When the point defect Hf$_{\mathrm{V}}$ in VFe$_4$Au [F$\bar{4}$3m, cubic] (1/4 substitution) is calculated with DFT-LDA (remark: doubtful), the near-Fermi-level density of states (DOS, window half-width ≈ 0.4 eV) is 0.886 states/eV per atom, the spin polarization near the Fermi level is -6.75 %, the total spin magnetic moment of the cell is 23.23 μ_B and the largest atomic spin magnetic moment is 1.657 μ_B.

When Sr5Ag2In [Fmmm] is calculated with HSE06 hybrid DFT, the near-Fermi-level density of states (DOS, window half-width ≈ 0.4 eV) is 0.626 states/eV per atom.

We ran r2SCAN+SOC on Ba$_2$SrAu [P4/mmm, tetragonal] and found that its near-Fermi-level density of states (DOS, window half-width ≈ 0.4 eV) is 0.991 states/eV per atom.

When the point defect Al$_{\mathrm{Cu}}$ in Cu$_3$Sn [P6$_3$/mmc, hexagonal] (1/18 substitution) is calculated with SOGGA, the near-Fermi-level density of states (DOS, window half-width ≈ 0.4 eV) is 0.246 states/eV per atom.

We ran DFT-LDA on V$_4$AuCuC$_2$ [P$\bar{6}$m2, hexagonal] and found that its near-Fermi-level density of states (DOS, window half-width ≈ 0.4 eV) is 0.693 states/eV per atom.

When the point defect Al$_{\mathrm{Cr}}$ in Cr$_2$MoVN$_4$ [P$\bar{6}$m2, hexagonal] (Al doping level: 12.5%) is calculated with GGA-PBEsol, the near-Fermi-level density of states (DOS, window half-width ≈ 0.4 eV) is 0.477 states/eV per atom, the spin polarization near the Fermi level is -1.94 %, the total spin magnetic moment of the cell is 1.433 μ_B and the largest atomic spin magnetic moment is 0.369 μ_B.

When the neutral point defect Vac$_{\mathrm{Ti}}$ in TiTa$_2$W$_5$ [I4/mmm, tetragonal] (32-atom supercell) is calculated with HISS, the near-Fermi-level density of states (DOS, window half-width ≈ 0.4 eV) is 0.596 states/eV per atom.

When the neutral point defect Sn$_{\mathrm{S}}$ (next to 3 In and 1 Sn) in MnSnIn$_4$S$_8$ [R3m, rhombohedral] (28-atom supercell) is calculated with DFT-LDA (remark: not the ground state), the near-Fermi-level density of states (DOS, window half-width ≈ 0.4 eV) is 0.317 states/eV per atom, the spin polarization near the Fermi level is -13.99 %, the total spin magnetic moment of the cell is 5.709 μ_B and the largest atomic spin magnetic moment is 3.725 μ_B.

We ran r2SCAN meta-GGA on the neutral point defect Vac$_{\mathrm{Si}}$ (site 2 of 2) in SnGe$_3$Si [Cm, monoclinic] (30-atom supercell) and found that its near-Fermi-level density of states (DOS, window half-width ≈ 0.4 eV) is 0.210 states/eV per atom.

We ran BEEF-vdW on HfPt$_3$Se$_6$Te$_2$ [P3m1, trigonal] and found that its near-Fermi-level density of states (DOS, window half-width ≈ 0.4 eV) is 0.294 states/eV per atom.

We ran r2SCAN meta-GGA on P substituting for Se (site 3 of 5) in NbW3Se5Te3 [P3m1] (1 in 15) and found that its near-Fermi-level density of states (DOS, window half-width ≈ 0.4 eV) is 0.353 states/eV per atom.

When the point defect Mg$_{\mathrm{In}}$ (3-fold site) in Ba$_2$AgIn$_2$ [C2/m, monoclinic] (1/12 substitution) is calculated with rev-vdW-DF2, the near-Fermi-level density of states (DOS, window half-width ≈ 0.4 eV) is 0.604 states/eV per atom.

When the neutral point defect Zn$_{\mathrm{Ca}}$ in Ca$_2$AgZn$_4$Ge$_3$ [P$\bar{4}$m2, tetragonal] (30-atom supercell) is calculated with r2SCAN+D3(BJ)-ATM, the near-Fermi-level density of states (DOS, window half-width ≈ 0.4 eV) is 0.235 states/eV per atom.

We ran GGA-PBEsol on the neutral point defect Vac$_{\mathrm{Rh}}$ (11-fold site) in Mg$_5$Rh$_4$Ga$_2$ [P$\bar{1}$, triclinic] (33-atom supercell) and found that its near-Fermi-level density of states (DOS, window half-width ≈ 0.4 eV) is 0.299 states/eV per atom.

When BaRh2Cd [Pmmn] is calculated with HSE06 hybrid DFT, the near-Fermi-level density of states (DOS, window half-width ≈ 0.4 eV) is 0.540 states/eV per atom.

We ran r2SCAN meta-GGA on the neutral point defect Vac$_{\mathrm{Rh}}$ in RhPd$_3$Ge$_4$ [Pm, monoclinic] (32-atom supercell) and found that its near-Fermi-level density of states (DOS, window half-width ≈ 0.4 eV) is 0.270 states/eV per atom.

When FePd$_7$ [I4/mmm, tetragonal] is calculated with GGA-PBEsol, the near-Fermi-level density of states (DOS, window half-width ≈ 0.4 eV) is 1.127 states/eV per atom, the spin polarization near the Fermi level is -18.13 % and the largest atomic spin magnetic moment is 3.338 μ_B.

When a neutral Sc vacancy in LaScAl4 [C2/m] (36-atom cell) is calculated with HSE03+SOC, the near-Fermi-level density of states (DOS, window half-width ≈ 0.4 eV) is 0.469 states/eV per atom.

We ran r2SCAN meta-GGA on Fe$_6$ZnGe [P4/mmm, tetragonal] and found that its near-Fermi-level density of states (DOS, window half-width ≈ 0.4 eV) is 0.494 states/eV per atom, its spin polarization near the Fermi level is -43.24 % and its largest atomic spin magnetic moment is 2.655 μ_B.

We ran HSE06 hybrid DFT on the point defect Bi$_{\mathrm{Ge}}$ in GeSi$_6$C [Amm2, orthorhombic] (1/4 substitution) and found that its near-Fermi-level density of states (DOS, window half-width ≈ 0.4 eV) is 0.100 states/eV per atom.

We ran HSE06 hybrid DFT on the point defect Zr$_{\mathrm{Pt}}$ in L12-ordered CoPt$_3$ (1/24 substitution) and found that its near-Fermi-level density of states (DOS, window half-width ≈ 0.4 eV) is 0.454 states/eV per atom, its spin polarization near the Fermi level is -2.64 %, its total spin magnetic moment of the cell is 23.36 μ_B and its largest atomic spin magnetic moment is 2.472 μ_B.

When La$_2$Rh$_3$Ge [R$\bar{3}$m, rhombohedral] is calculated with HSE12, the near-Fermi-level density of states (DOS, window half-width ≈ 0.4 eV) is 0.367 states/eV per atom.

We ran GGA-PBEsol on the point defect Ge$_{\mathrm{Ga}}$ in Ti$_2$Ru$_3$Ga [P$\bar{3}$m1, trigonal] (1/6 substitution) and found that its near-Fermi-level density of states (DOS, window half-width ≈ 0.4 eV) is 0.522 states/eV per atom.

When the point defect Fe$_{\mathrm{Cr}}$ in CrPt$_7$ [Fm$\bar{3}$m, cubic] (1/4 substitution) is calculated with r2SCAN meta-GGA, the near-Fermi-level density of states (DOS, window half-width ≈ 0.4 eV) is 1.216 states/eV per atom, the spin polarization near the Fermi level is 12.85 %, the total spin magnetic moment of the cell is 19.57 μ_B and the largest atomic spin magnetic moment is 3.686 μ_B.

When the neutral point defect Vac$_{\mathrm{Au}}$ (site 2 of 5) in BaCaAu$_{10}$ [Pmmm, orthorhombic] (24-atom supercell) is calculated with HSE06 hybrid DFT, the near-Fermi-level density of states (DOS, window half-width ≈ 0.4 eV) is 0.299 states/eV per atom.

When La$_2$Pt$_4$Al$_3$Si [C222, orthorhombic] is calculated with r2SCAN+D3(BJ), the near-Fermi-level density of states (DOS, window half-width ≈ 0.4 eV) is 0.527 states/eV per atom.

When the point defect Mg$_{\mathrm{Ir}}$ (site 1 of 2) in TaIr [Pmma, orthorhombic] (1/12 substitution) is calculated with DFT-LDA, the near-Fermi-level density of states (DOS, window half-width ≈ 0.4 eV) is 0.786 states/eV per atom.

When TaNb$_3$Pd$_8$ [Immm, orthorhombic] is calculated with GGA-PBEsol (remark: doubtful: it relaxed to a cell whose proportions differ from the given one's by over 8%), the near-Fermi-level density of states (DOS, window half-width ≈ 0.4 eV) is 0.637 states/eV per atom, the highest phonon frequency at q = 0 for the cell used in the calculation is 218.1 cm^-1 and the mixing energy relative to TaPd$_2$ and NbPd$_2$ in the I4/mmm structure is 0.074 meV/atom.

We ran GGA-PBEsol on the point defect Ta$_{\mathrm{Hf}}$ (6-fold site) in Hf$_3$Ge$_2$ [P4/mbm, tetragonal] (Ta doping level: 8.33%) and found that its near-Fermi-level density of states (DOS, window half-width ≈ 0.4 eV) is 0.605 states/eV per atom.

When the neutral point defect Nb$_{\mathrm{i}}$ in NiNbGe$_2$ [P4/nmm, tetragonal] (32-atom supercell) is calculated with HSE06 hybrid DFT, the near-Fermi-level density of states (DOS, window half-width ≈ 0.4 eV) is 0.314 states/eV per atom, the spin polarization near the Fermi level is -16.74 % and the largest atomic spin magnetic moment is 0.542 μ_B.

When the point defect Cu$_{\mathrm{Al}}$ (site 1 of 2) in D022 titanium trialuminide (1/27 substitution) is calculated with DFT-LDA, the near-Fermi-level density of states (DOS, window half-width ≈ 0.4 eV) is 0.548 states/eV per atom.

When the neutral point defect Ge$_{\mathrm{Ni}}$ (next to 1 Ge, 4 Ni and 5 Si) in Ni$_3$GeSi$_2$ [P2$_1$/m, monoclinic] (24-atom supercell) is calculated with TM, the near-Fermi-level density of states (DOS, window half-width ≈ 0.4 eV) is 0.423 states/eV per atom.